1. reaction Ti(N(CH3)2)2Cl2* + SiI3* → Ti(N(CH3)2)2Cl* + SiClI3* on Si-terminated C49-TiSi2(021) (axes a < c < b): harmonic transition-state theory on RPBE//rev-vdW-DF2 (remark: further bonds break past the saddle) log10 of the backward rate constant in s⁻¹ (300 °C, per site at unit coverages) 7.4
2. amorphous phase of In-Ga-Zn-O with 3:2:1 cation stoichiometry, Zn atom (bonded to 5 O at 1.90 to 2.33 Å), defect-free, quenched sample 6: r²SCAN (remark: such values missed their lab check; a learned potential made the glass) quadrupole coupling C_Q of ⁶⁷Zn 22.7 MHz, field-gradient asymmetry η 0.78